Calculated properties

Within r²SCAN, RbN3 [P4/mmm] (+1.5% biaxial strain in the (100) plane) (remark: doubtful) is found to have a strain along the (100) plane normal of -0.871 %.